RPBE//rev-vdW-DF2 run on splitting of SiCl₃OH* into SiCl₃* and OH* on the tetragonal MoSi₂(112) surface with silicon as the outermost layer (remark: not checked against measurements) finished: reaction energy (each species adsorbed separately) = -1.00 eV
ωB97M-V//r2SCAN+rVV10 with a CCSD(T) cluster correction run on 2×1-reconstructed Si(100) with both atoms of each dimer terminated by one H apiece, reaction Si-H* + Si2H6 → Si-SiH3* + SiH4, A = 1.18 nm² per cell (remark: not checked against measurements) finished: reaction energy (from the separated reactants to the adsorbed products) = -0.55 eV, reaction energy (from the separated reactants to the separated products) = -0.34 eV, desorption energy of the gaseous product = 0.21 eV
HSE06-D3(BJ)//r2SCAN+rVV10 run on amorphous Al2O3 with 7.2 OH per nm², reaction O-[C4H12NSi]* + MoO2Br2 → O-MoOBr2(O[C4H12NSi])* at a full inhibitor layer of bis(dimethylamino)dimethylsilane (bound by SiMe2(NMe2)2 + H* → SiC4H12N* + C2H7N; 1.8 per nm²), 1.11 nm² cell (remark: not checked against measurements; one patch of a glass that a learned potential made; the slab has a lower form) finished: reaction energy (from the separated reactants to the adsorbed products) = -0.96 eV
rev-vdW-DF2 run on the reaction CH2NC* → CH2* + CN* on Ru/Si-terminated CsCl-type RuSi(110) (remark: not checked against measurements) finished: reaction energy (each species adsorbed separately) = 0.35 eV